Simulation summary

## Nb2IrPdSi2 (space group Pmc2_1, no. 26)
r2SCAN+D3(BJ)-ATM results
D(E) averaged from about 0.4 eV below to about 0.4 eV above EF: 0.461 states/eV per atom